Calculated properties

Compound & Case & Functional & Remark & Result \\
\hline
one I atom filling a single Mo vacancy 3.1 Å beneath the Si-terminated (112) facet of tetragonal-phase MoSi$_{2}$ & - & r2SCAN+rVV10 on rescaled rev-vdW-DF2 geometries & the same calculation in rev-vdW-DF2 missed its lab check on pure metals; metastable, as a structure with a displaced host atom lies over 1 eV lower & reaction energy for substituting I for Mo, consuming HI(g) and yielding ½ H$_{2}$(g) and Mo(s) 7.49 eV \\
InGaZnO$_{4}$ in the amorphous state & O atom (bonded to 3 In; 2.27 Å from the defect) at interstitial H (charge +1; as a hydroxyl; nearest metals In at 2.4 Å, In at 2.6 Å, Ga at 2.9 Å, In at 3.0 Å and Ga at 3.1 Å) & LAK on r2SCAN geometries & such values missed their lab check; a learned potential made the glass & ¹⁷O quadrupole coupling constant (C_Q) 4.03 MHz \\
gaseous MgCp2 & name: bis(cyclopentadienyl)magnesium & ωB97X-D3(BJ) & - & net Hirshfeld charge on the Mg atom 0.49 e; Hirshfeld charge of each Cp ring -0.24 e \\
halfway point of the 1/2[1$\bar{1}$1](110) slip path in a random bcc W$_{0.917}$Si$_{0.083}$ alloy & without solute segregation & r2SCAN meta-GGA & rough & expansion normal to the fault plane 0.16 Å \\
borophosphosilicate glass with three B and two P to 14 Si (modelled as Si28B6P4O75) & reaction B-O + HCl → B-Cl + H-O of one molecule with one B-O bond, at one 1.35 Å bond picked as typical, with the attacked B bonded to 3 O, and the leaving O to 1 B and 1 Si at an angle of 142° to the bond & rev-vdW-DF2 on r2SCAN+rVV10 geometries & the same calculation in r2SCAN+rVV10 missed its lab check on reaction energies; the glass is a bond-switching model & overall reaction energy from the free gas molecule and guest-free glass to the product (negative if downhill) 0.50 eV \\
amorphous SiO$_{2}$ with a surface OH density of 4.1 nm⁻² & C atom (in a molecule with no bond to the surface; bonded to O and Ru; C-O 1.14 Å, C-Ru 1.93 Å; one of 2 alike) of intact adsorbed tricarbonyl(1,3-cyclohexadiene)ruthenium, adsorbed at a surface density of 0.69 × 10¹⁴ per cm² & r2SCAN+rVV10 & one small patch, and a learned potential made the glass; the surface is metastable, as it has a lower form & height above the topmost non-hydrogen atom of the adsorbate-free surface 0.6 Å \\
zincblende boron nitride & defect pair of a boron-site vacancy and oxygen at the nitrogen position, minimum-energy configuration at every charge state & HSE06 hybrid DFT & not checked against measurements & lowest diagonal component of the elastic dipole tensor in its principal axes, for charge state -1 and a Fermi level at the valence band edge (positive if it swells the crystal) -2.7 eV; intermediate principal component of the defect elastic dipole in charge state -1, Fermi energy at the valence-band maximum, positive for a defect that expands the host 5.3 eV; maximum principal elastic dipole, charge -1, E$_{F}$ − E$_{VBM}$ = 0 (positive for expansion) 5.8 eV \\
otherwise H-covered Si(001)-2×1 with rebonded SB steps & reaction SiH3Cl(g) → SiH3* + Cl* (dissociative adsorption) at the two atoms of the upper terrace's last dimer (bare Si and bare Si), 4.73 nm² cell & transition-state theory on HSE06-D3(BJ)//r2SCAN+rVV10 & r2SCAN+rVV10 missed its lab check on barriers & log10(rate/s⁻¹) per free site from the gas at 1 Torr, 400 °C 3.3; log10(rate/s⁻¹) per free site from the gas at 1 Torr, 600 °C 3.0; log10(rate/s⁻¹) per free site from the gas at 1 Torr, 800 °C 2.9; log10(rate/s⁻¹) per free site from the gas at 1 Torr, 1000 °C 2.9; log10 k$_{ads}$→TS (k in s⁻¹) at 400 °C 10.6; log10 k$_{ads}$→TS (k in s⁻¹) at 600 °C 10.8 \\